Simulation summary

[the study of adsorption in HSE06 (starting from r²SCAN's structures)] hexagonal Hf3GaN2(10-10) slab in P6_3/mmc: DFT-HSE06 adsorption energy of atomic hydrogen = -0.62 eV, DFT-HSE06 adsorption energy of atomic nitrogen = -1.77 eV, difference in adsorption energies (H minus N) at the HSE06 level = 1.15 eV
[the study of adsorption in HSE06 (starting from r²SCAN's structures)] hexagonal Sn3Zr5N(10-10) slab in P6_3/mcm: DFT-HSE06 adsorption energy of atomic hydrogen = -0.822 eV
[the study of adsorption in HSE06 (starting from r²SCAN's structures)] SmMgAu in P-62m, (11-21) surface: DFT-HSE06 adsorption energy of atomic hydrogen = -0.949 eV
[the study of adsorption in HSE06 (starting from r²SCAN's structures)] GaAl3P4 in P-43m, (100) surface (remark: at this coverage): DFT-HSE06 adsorption energy of atomic hydrogen = 0.56 eV
[the study of adsorption in HSE06 (starting from r²SCAN's structures)] Ti4C3N in R-3m, (0001) surface: DFT-HSE06 adsorption energy of atomic hydrogen = -0.929 eV
[the study of adsorption in HSE06 (starting from r²SCAN's structures)] triclinic Hf7N8(212) slab in P-1: DFT-HSE06 adsorption energy of atomic hydrogen = -0.41 eV, DFT-HSE06 adsorption energy of atomic sulfur = -1.43 eV, difference in adsorption energies (H minus S) at the HSE06 level = 1.02 eV
[the study of adsorption in HSE06 (starting from r²SCAN's structures)] YTi2Ir2 in I4/mmm, (001) surface (remark: on one of two sides that nearly tie): DFT-HSE06 adsorption energy of atomic hydrogen = -0.661 eV
[the study of adsorption in HSE06 (starting from r²SCAN's structures)] rhombohedral Zr5C4(0001) slab in R-3m: DFT-HSE06 adsorption energy of atomic hydrogen = -1.30 eV, DFT-HSE06 adsorption energy of atomic chlorine = -2.99 eV, difference in adsorption energies (H minus Cl) at the HSE06 level = 1.69 eV